{"formula": "Sc₂SeTe₂", "case": "isolated sheet", "xc": "DFT-PBEsol", "valence band maximum below the vacuum level [eV]": 5.2}
{"formula": "trigonal ordered Si₀.₅Ge₀.₅", "sg": "#156", "xc": "DFT-PBE", "second-order elastic constant C33 [GPa]": 162.7, "second-order elastic constant C44 [GPa]": 49.78}
{"formula": "tetragonal SLAO (SrLaAlO₄)", "sg": "#107", "xc": "DFT-r2SCAN", "average volume per atom [Å³/atom]": 13}
{"formula": "cubic RbBi₂", "sg": "#227", "case": "-1% biaxial strain in the (001) plane", "xc": "revTPSS", "calculated band-gap energy [eV]": 0.0, "experiment": "unstrained RbBi2 (Fd-3m): band gap = 0 eV (a metal, no gap)"}